Calculated properties

At the r2SCAN meta-GGA level, NbHfO₄ (R3̄m, No. 166) (+2.4% axial strain in the [0001] direction) shows a mean transverse strain ε_trans of -0.901 %.
At the GGA-PBEsol level, Al₂VGe (P4/mmm, No. 123) shows a cell volume per atom of 14.7 Å³ per atom.
At the GFN1-xTB (tight binding) level, Ag4Br3Cl (Pm-3m) (remark: without LO-TO splitting) shows a highest optical phonon frequency at Γ of 134 cm⁻¹.
At the GGA-PBE level, Ti2ZrC3 (P-3m1) shows a cell volume per atom of 11.1 Å³ per atom.
At the GLLB-SC level, ordered Si₀.₅Ge₀.₅ (P6̄m2, No. 187) (-1.5% biaxial strain in (101̄0), no Poisson relaxation) shows a computed electronic band gap of 0.46 eV. When Si0.5Ge0.5 (alloy, amorphous) is measured, the optical gap is 1.45 eV (film, hydrogenated a-Si,Ge:H, about 50 at.% Ge, glow discharge, Tauc plot).
At the MACE-MPA-0 (machine-learned potential) level, Ba2NbPbO6 (P4/mmm) shows an elastic constant C44 of 42.16 GPa.
According to PBE0, MgCaAsI (Pmm2, No. 25) has a computed electronic band gap of 2.50 eV.
According to GW (G0W0@PBE), ordered W₀.₅Mo₀.₅O₂ (P6̄m2, No. 187) ((0001)-plane biaxial strain: -1%) has a computed electronic band gap of 1.32 eV.